With r²SCAN, we obtain for SrCoOS [#186] a gain of the lowest order found, collinear or not, over the try's own of 2.1 meV per magnetic atom, a gain of a non-collinear order with the crystal held of 0.0 meV per magnetic atom, a gain of a non-collinear order over the lowest collinear one of 0.0 meV per magnetic atom, a gain of a non-coplanar order over the lowest flat or collinear one of 0.0 meV per magnetic atom, a lead of the lowest order, collinear or not, over parallel spins of 20 meV per magnetic atom and a magnetisation with spins free to turn of 0.00 T.

Calculations on TlMnRhSe$_{3}$ [#160] with r²SCAN yield a gain of the lowest order found, collinear or not, over the try's own of 19.5 meV per magnetic atom, a gain of a non-collinear order with the crystal held of 14.3 meV per magnetic atom, an angle between the nearest spins that lie on no one line of 120 °, a gain of a non-collinear order over the lowest collinear one of 12.6 meV per magnetic atom, a gain of a non-coplanar order over the lowest flat or collinear one of 0.0 meV per magnetic atom and a lead of the lowest order, collinear or not, over parallel spins of 150 meV per magnetic atom.

With r2SCAN+U, we obtain for Zn$_{3}$Fe$_{2}$O$_{6}$ [#160] a gain of the lowest order found, collinear or not, over the try's own of 12.8 meV per magnetic atom, a gain of a non-collinear order with the crystal held of 12.6 meV per magnetic atom, an angle between the nearest spins that lie on no one line of 120 °, a gain of a non-collinear order over the lowest collinear one of 11.0 meV per magnetic atom, a gain of a non-coplanar order over the lowest flat or collinear one of 0.0 meV per magnetic atom and a lead of the lowest order, collinear or not, over parallel spins of 153 meV per magnetic atom.

Calculations on KY2FeS5 [P3m1] with r²SCAN yield a gain of the lowest order found, collinear or not, over the try's own of 0.7 meV per magnetic atom, a gain of a non-collinear order with the crystal held of 19.4 meV per magnetic atom, an angle between the nearest spins that lie on no one line of 120 °, a gain of a non-collinear order over the lowest collinear one of 0.7 meV per magnetic atom, a gain of a non-coplanar order over the lowest flat or collinear one of 0.0 meV per magnetic atom and a lead of the lowest order, collinear or not, over parallel spins of 327 meV per magnetic atom.

With r²SCAN, we obtain for MnInGaS$_{4}$ [#156] a gain of the lowest order found, collinear or not, over the try's own of 13.1 meV per magnetic atom, a gain of a non-collinear order with the crystal held of 12.6 meV per magnetic atom, an angle between the nearest spins that lie on no one line of 120 °, a gain of a non-collinear order over the lowest collinear one of 13.1 meV per magnetic atom, a gain of a non-coplanar order over the lowest flat or collinear one of 0.0 meV per magnetic atom and a lead of the lowest order, collinear or not, over parallel spins of 128 meV per magnetic atom.

Calculations on sodium manganese trifluoride [#160] with r2SCAN+U yield a gain of the lowest order found, collinear or not, over the try's own of 2.5 meV per magnetic atom, a gain of a non-collinear order with the crystal held of 2.2 meV per magnetic atom, an angle between the nearest spins that lie on no one line of 120 °, a gain of a non-collinear order over the lowest collinear one of 2.5 meV per magnetic atom, a gain of a non-coplanar order over the lowest flat or collinear one of 0.0 meV per magnetic atom and a lead of the lowest order, collinear or not, over parallel spins of 22 meV per magnetic atom.

With r²SCAN, we obtain for CdMn3S4 [Cmmm] a gain of the lowest order found, collinear or not, over the try's own of 8.6 meV per magnetic atom, a gain of a non-collinear order with the crystal held of 0.0 meV per magnetic atom, a gain of a non-collinear order over the lowest collinear one of 0.0 meV per magnetic atom, a gain of a non-coplanar order over the lowest flat or collinear one of 0.0 meV per magnetic atom, a lead of the lowest order, collinear or not, over parallel spins of 75 meV per magnetic atom and a magnetisation with spins free to turn of 0.00 T.

Calculations on FeSc$_{2}$AlO$_{6}$ [#187] with r2SCAN+U yield a gain of the lowest order found, collinear or not, over the try's own of 16.5 meV per magnetic atom, a gain of a non-collinear order with the crystal held of 21.2 meV per magnetic atom, an angle between the nearest spins that lie on no one line of 120 °, a gain of a non-collinear order over the lowest collinear one of 16.5 meV per magnetic atom, a gain of a non-coplanar order over the lowest flat or collinear one of 0.0 meV per magnetic atom and a lead of the lowest order, collinear or not, over parallel spins of 256 meV per magnetic atom.

Calculations on TlCrSe$_{2}$ [#166] with r²SCAN yield a gain of the lowest order found, collinear or not, over the try's own of 0.0 meV per magnetic atom, a gain of a non-collinear order with the crystal held of 0.0 meV per magnetic atom, a gain of a non-collinear order over the lowest collinear one of 0.0 meV per magnetic atom, a gain of a non-coplanar order over the lowest flat or collinear one of 0.0 meV per magnetic atom, a lead of the lowest order, collinear or not, over parallel spins of 0.0 meV per magnetic atom and a magnetisation with spins free to turn of 0.37 T.

Calculations on KMn(CO$_{3}$)F [#188] with r2SCAN+U yield a gain of the lowest order found, collinear or not, over the try's own of 0.0 meV per magnetic atom, a gain of a non-collinear order with the crystal held of 0.0 meV per magnetic atom, a gain of a non-collinear order over the lowest collinear one of 0.0 meV per magnetic atom, a gain of a non-coplanar order over the lowest flat or collinear one of 0.0 meV per magnetic atom, a lead of the lowest order, collinear or not, over parallel spins of 14 meV per magnetic atom and a magnetisation with spins free to turn of 0.00 T.